First-principles data

At the r2SCAN+rVV10 level, the reaction Mo(CO)6 → Mo(CO)5* + CO* at a full inhibitor layer of benzotriazole (bound by benzotriazole → C6H4N3* + ½ H2; 5.0 per nm²), less one molecule per cell, on clean TiN(100) surface (cell footprint 1.78 nm²) shows a Bader charge of the reacting Ti atom at the transition state of 1.90 e, a Bader charge of the reacting Mo atom at the transition state of 1.40 e and a Bader charge of the reacting C atom at the transition state of 1.21 e.
At the ωB97M-V//r2SCAN+rVV10 level, the reaction [C4H9S]* + ZrCl4 → Cl* + [C4H9S]ZrCl3 at a full inhibitor layer of butanethiol (bound by BuSH + OH* → C4H9S* + H2O; 3.3 per nm²), less one molecule per cell, on amorphous HfO2 with 6.7 OH per nm² (1.19 nm² cell) (remark: not checked against measurements; from a constrained structure, not a true saddle; one patch of a glass that a learned potential made) shows a transition-state energy (relative to the separated reactants) of -1.30 eV and an activation barrier (from the adsorbed state) of 0.53 eV.